First-principles data

monoclinic AgNCS (space group P2<sub>1</sub>/m) / MS0 (remark: doubtful) / direction-averaged hole mass m<sub>h</sub> (harmonic mean): 0.680 m₀
orthorhombic TiS<sub>5</sub> (space group Cmcm), isolated sheet, 1L / HSE06+D3(BJ) / cleavage energy: 0.51 J m⁻²
tetragonal Pd<sub>2</sub>Cu<sub>9</sub>Au<sub>3</sub> (space group I4/mmm) / DFT (PBEsol) / volume: 14.2 Å^3/atom
Ag2CdSiSeTe3 (space group Cm), neutral Te-on-Se antisite, 32-atom cell, from the pure elements / r2SCAN+SOC (remark: doubtful: it includes the strain energy of another functional's geometry) / formation energy: 0.45 eV
luberoite (Pt<sub>5</sub>Se<sub>4</sub>) / DFT (PBEsol) / theoretical bandgap: 0.00 eV
trigonal Fe<sub>7</sub>GaAl<sub>4</sub> (space group P-3m1), (10-10) face, 7.0 Å thick film / DFT (PBEsol) (remark: doubtful: the cells may differ in a second way, such as a distortion that only some of them made, so their differences needn't come from the stated change) / mean distance to the closest neighbouring atom: 2.429 Å / film thickness (nucleus to nucleus): 5.578 Å / minimum interatomic distance: 2.357 Å
tetragonal NiAuIn<sub>4</sub> (space group P4/mmm), neutral H at an interstitial site (H<sub>i</sub>), 24-atom cell, μ<sub>i</sub> = μ<sub>i</sub>(pure element) / SevenNet-0 (machine-learned potential) / formation energy: 0.29 eV
tetragonal BaLaTi<sub>2</sub>O<sub>6</sub> (space group P4/mmm) / MS1 / DOS near E<sub>F</sub> (about ±0.4 eV): 0.279 states/eV per atom
monoclinic HfMoSb<sub>4</sub> (space group Cm), (010) face, 9.0 Å thick film / DFT (PBEsol) / theoretical bandgap: 0.00 eV
IrIn2O6 (space group Pnnm), (001) surface, 13.1 Å film / PET-MAD-S 1.6 (machine-learned potential) / E<sub>surf</sub>: 1.52 J m⁻²
CdO, (101)-oriented film, ca. 10 Å thick, outermost cadmium exchanged for zinc / DFT (PBEsol) / CBM depth below vacuum: 4.93 eV
tetragonal Ag<sub>7</sub>Cu<sub>3</sub> (space group P4mm), (110) face, 8.0 Å thick film / DFT (LDA) (remark: doubtful) / DOS near E<sub>F</sub> (about ±0.2 eV): 0.258 states/eV per atom